Computed values

At the PBE level, InAl [R3̄m, rhombohedral] (at 8 GPa) shows a calculated electronic band gap of 0.00 eV.

According to rSCAN, A15 Ta3Ge [Pm-3n] has a calculated electronic band gap of 0.00 eV. Experimentally, Ta3Ge (Pm-3n) has a band gap of 0 eV (A15 (Cr3Si type), a metal, no gap).

At the GW (G₀W₀@PBE) level, Ga₃AlP₂As₂ [Cm, monoclinic] (+1.5% [001] uniaxial strain) shows a calculated electronic band gap of 1.71 eV.

According to PBEsol, ZnB₄Sn [Pmmm, orthorhombic] has a calculated electronic band gap of 0.00 eV.

At the HSEsol level, Mg₅Zn₂O₇ [C2/m, monoclinic] shows a calculated electronic band gap of 4.75 eV.

At the PBE level, Mg3In3Si2 [Pm] shows a calculated electronic band gap of 0.00 eV.

At the PW91 level, Nb₂Cr₂CN [P4mm, tetragonal] (+3% [100] uniaxial strain) shows a calculated electronic band gap of 0.00 eV.

At the LAK level, Ni2FeCo [Pmm2] shows a calculated electronic band gap of 0.00 eV.

At the r2SCAN level, TaNb₂P₃ [Fdd2, orthorhombic] shows a calculated electronic band gap of 0.00 eV.

According to PBE, InGaAsP [Pm, monoclinic] (remark: doubtful: the gap is so narrow that the bands may be crossed or inverted) has a calculated electronic band gap of 0.13 eV.

According to LDA, Li₂RhIn [F4̄3m, cubic] (with the lattice vectors of Li₂AgIn) has a calculated electronic band gap of 0.00 eV.

According to HSE06@PBE, BaSrOS [R3m, rhombohedral] has a calculated electronic band gap of 3.36 eV.